With LDA, we obtain for BrCrSe (Pmmn) (remark: without LO-TO splitting) an ω_max(Γ) of 301 1/cm.